platinum selenide (PtSe₂) (space group R3̄m), (0001) slab, terminated by Se over Pt
functional: r2SCAN+rVV10
shift of the outer Se atoms toward the vacuum, relative to the slab midplane: 0.02 angstrom

spinel Sn3N4 (space group Fd-3m), (100) surface, ending in half a plane of Sn over 2 N, from the bulk band edges
functional: HSE
E_vac − E_CBM: 4.6 eV

KZn2(BO3)Cl2 (space group R32), K vacancy
functional: r2SCAN with HSE06 band edges
(0/1-) acceptor level above the valence band: 1.20 eV
(0/1-) acceptor level below the conduction band: 4.39 eV

O9 P2 Te2 (space group Cc), H in an interstitial position (Hᵢ), in the growth that favours it most
functional: r2SCAN with HSE06 band edges
defect formation enthalpy with the Fermi energy at midgap: 0.66 eV

tetragonal zircon BiVO₄, interstitial Bi (Biᵢ), in the growth that favours it most
functional: r2SCAN with HSE06 band edges
remark: further charges may be stable
defect formation enthalpy with the Fermi energy at midgap: 0.80 eV

wurtzite BeO (space group P63mc), S on O's site, in the growth that favours it most
functional: r2SCAN with HSE06 band edges
remark: further charges may be stable
formation energy (charge +3, Fermi level at VBM): -0.58 eV
formation energy (charge +2, Fermi level at VBM): 0.04 eV
formation energy (charge +1, Fermi level at VBM): 1.43 eV
formation energy (charge 0, Fermi level at VBM): 3.21 eV
formation energy (charge -1, Fermi level at VBM): 12.47 eV
formation energy (charge -2, Fermi level at VBM): 21.41 eV

Pb5ZrTi4O15 (space group Cmm2), Zr vacancy, in the growth that favours it most
functional: r2SCAN with HSE06 band edges
remark: further charges may be stable
formation energy (charge -2, Fermi level at VBM): 6.31 eV
formation energy (charge -4, Fermi level at VBM): 6.90 eV

Ba1 Ca2 Mg1 O8 Si2(0001) slab (space group P3̄), terminated by a half-occupied layer of BaO₂ over Si, from the bulk band edges
functional: r²SCAN
VBM depth below vacuum: 6.1 eV

β-Si₃N₄, defect pair of a Si-on-N antisite and Ti at the Si position (SiN–TiSi)
functional: HSE
remark: another spin is within 0.1 eV
total magnetisation (charge state +2): 3 Bohr magnetons

barium strontium titanium sulfide (BaSrTiS₄) (space group P2₁/m), S vacancy (VS), site 2e at 0.92 0.25 0.64
functional: HSE
remark: further charges may be stable
(2+/1+) double donor level above the valence band: 2.29 eV
(2+/1+) double donor level below the conduction band: 0.84 eV

Ge4 Lu6 O17(001) slab (space group P2/c), terminated by Lu over O and O
functional: r²SCAN
γ_surf: 1.3 J m-2

PbSnTe2 (space group R3m), (01-18) surface, ending in Te over Pb, from the bulk band edges
functional: HSE
VBM depth below vacuum: 4.5 eV